Task: estimate the r²SCAN result for CdHgRbF<sub>6</sub> in F-43m.
Answer: rms group velocity of electrons at the Fermi energy 4.16 10⁵ m/s, ω<sub>p</sub> (E ∥ a) 2.70 eV, Drude plasma frequency for E ∥ b 2.70 eV and Drude plasma frequency for E ∥ c 2.70 eV